Co2Fe6VO8(PO4)3 (C2); r²SCAN+U; density ρ 4.18 g/cm3; E_hull (compound itself excluded from the hull) 23 meV/atom